{"formula": "Na2Te2O7", "sg": "Imma", "xc": "r2SCAN", "ρ [g/cc]": 5.01, "decomposition energy (negative if stable) [meV atom⁻¹]": -51, "atomisation energy per atom [eV/atom]": 3.80}
{"formula": "B12La3O2", "sg": "I4/mmm, tetragonal", "xc": "PBE", "ρ [g/cc]": 5.02, "atomisation energy per atom [eV/atom]": 6.50, "electronic density of states at the Fermi level N(EF) [per eV per atom]": 0.22}
{"formula": "Heusler InPd2Sc", "xc": "PBE", "ρ [g/cc]": 8.66, "atomisation energy per atom [eV/atom]": 4.29, "electronic density of states at the Fermi level N(EF) [per eV per atom]": 0.52}
{"formula": "Lu3PdPt2Sn3", "sg": "P-62m, hexagonal", "xc": "r2SCAN", "ρ [g/cc]": 12.25, "decomposition energy (negative if stable) [meV atom⁻¹]": -5, "atomisation energy per atom [eV/atom]": 5.31, "electronic density of states at the Fermi level N(EF) [per eV per atom]": 0.37}
{"formula": "AsMnNiO5", "sg": "C2/c, monoclinic", "xc": "r2SCAN", "ρ [g/cc]": 4.75, "atomisation energy per atom [eV/atom]": 4.66}
{"formula": "AgKO", "sg": "Cmc21, orthorhombic", "lab value": "AgKO (tetragonal, I-4): density = 4.01 g/cm³ (directly measured density)", "xc": "PBEsol", "ρ [g/cc]": 3.69}
{"formula": "KO6Pd3", "sg": "Cmcm, orthorhombic", "xc": "PBEsol", "ρ [g/cc]": 4.86, "electronic density of states at the Fermi level N(EF) [per eV per atom]": 0.80}
{"formula": "C3Hf2NW2", "sg": "P63/mmc, hexagonal", "xc": "PBE", "ρ [g/cc]": 14.31, "decomposition energy (negative if stable) [meV atom⁻¹]": 80, "atomisation energy per atom [eV/atom]": 7.98, "electronic density of states at the Fermi level N(EF) [per eV per atom]": 0.29}
{"formula": "Ce2HfO6", "sg": "I4/mmm, tetragonal", "xc": "r2SCAN+rVV10", "ρ [g/cc]": 8.26, "decomposition energy (negative if stable) [meV atom⁻¹]": 74, "atomisation energy per atom [eV/atom]": 7.34}
{"formula": "CrGaSe2", "sg": "Fd-3m, cubic", "xc": "PBE", "ρ [g/cc]": 5.61, "decomposition energy (negative if stable) [meV atom⁻¹]": 139, "atomisation energy per atom [eV/atom]": 3.37, "electronic density of states at the Fermi level N(EF) [per eV per atom]": 0.36}
{"formula": "Pa3S4Sc", "sg": "Pm-3m, cubic", "xc": "r2SCAN", "ρ [g/cc]": 8.86, "decomposition energy (negative if stable) [meV atom⁻¹]": 29, "atomisation energy per atom [eV/atom]": 6.17, "electronic density of states at the Fermi level N(EF) [per eV per atom]": 1.15}
{"formula": "antiperovskite Co3NZn", "xc": "r2SCAN", "ρ [g/cc]": 8.27, "atomisation energy per atom [eV/atom]": 4.14, "electronic density of states at the Fermi level N(EF) [per eV per atom]": 0.497}